DFT results

the reaction Rh(Me-amd)(CO)2* + O* → Rh(Me-amd)(CO)* + CO2* on Rh(111) (Me-amd: N,N'-dimethylacetamidinate) was studied in harmonic transition-state theory on optB88-vdW//rev-vdW-DF2 (remark: the same calculation in rev-vdW-DF2 missed its lab check on barriers; a ligand is bound by another atom than usual; the saddle is only one stage's, and another may be higher; DFT didn't follow the whole path), where its log10 of the forward rate constant in s⁻¹ (200 °C, per site at unit coverages) equals -2.7, its log10 of the forward rate constant in s⁻¹ (300 °C, per site at unit coverages) equals 0.2 and its log10 of the forward rate constant in s⁻¹ (400 °C, per site at unit coverages) equals 2.2. Within harmonic transition-state theory on rev-vdW-DF2, the reaction Ru(dmbd)(CO)3* → Ru(CH3C(CH2)C(CH2)CH2)(CO)3* + H* on Ru(10-15) precovered with 5.9 O per nm² (1.69 nm² cell, dmbd: 2,3-dimethylbutadiene) (remark: this method missed its lab check on clean surfaces' barriers; the barrier may be too high, as the path starts above the reactants' lowest state; the layer rearranges into a higher form than its reference, and a lower one may exist; the search may have missed a lower arrangement of the layer; may be too fast, as any rise to the separated fragments isn't counted) is found to have a log10 of the forward rate constant in s⁻¹ (200 °C) of 2.0, a log10 of the forward rate constant in s⁻¹ (300 °C) of 3.8, a log10 of the forward rate constant in s⁻¹ (400 °C) of 5.2 and a log10 of the reaction probability per collision from the gas (300 °C, if the layer doesn't block it) of 0.0. the reaction Si2H6* → 2 SiH3* on Mo(110) precovered with 7.1 F per nm² (1.12 nm² cell) was studied in harmonic transition-state theory on optB88-vdW//rev-vdW-DF2 (remark: the same calculation in rev-vdW-DF2 missed its lab check on clean surfaces' barriers; the layer rearranges into a higher form than its reference, and a lower one may exist; an adsorbate has partly split; an adsorbed state may be short-lived; it may split as it lands; no saddle, and the path may rise further), where its log10 of the forward rate constant in s⁻¹ (200 °C) equals 9.7, its log10 of the forward rate constant in s⁻¹ (300 °C) equals 10.3 and its log10 of the forward rate constant in s⁻¹ (400 °C) equals 10.7. the reaction Ir(EtCp)(CO)2* → Ir(EtCp)(CO)* + CO* on Ir(111) precovered with 7.4 O per nm² (slab area 1.61 × 10⁻¹⁴ cm² per cell) was studied in harmonic transition-state theory on rev-vdW-DF2 (remark: this method missed its lab check on clean surfaces' barriers; the saddle has no imaginary mode on a rigid slab; may be too fast, as any rise to the separated fragments isn't counted), where its log10 of the forward rate constant in s⁻¹ (200 °C) equals 7.3, its log10 of the forward rate constant in s⁻¹ (300 °C) equals 8.2, its log10 of the forward rate constant in s⁻¹ (400 °C) equals 8.9 and its log10 of the reaction probability per collision from the gas (300 °C, if the layer doesn't block it) equals 0.0. Within harmonic transition-state theory on RPBE//rev-vdW-DF2, the reaction AlH3(N(CH3)3)* → AlH2(N(CH3)3)* + H* on Al/Ni-terminated NiAl(110) precovered with 2.1 PF3 per nm² (0.94 nm² cell) (remark: may be too fast, as any rise to the separated fragments isn't counted) is found to have a log10 of the forward rate constant in s⁻¹ (200 °C) of 11.3, a log10 of the forward rate constant in s⁻¹ (300 °C) of 11.6, a log10 of the forward rate constant in s⁻¹ (400 °C) of 11.7 and a log10 of the reaction probability per collision from the gas (300 °C, if the layer doesn't block it) of 0.0.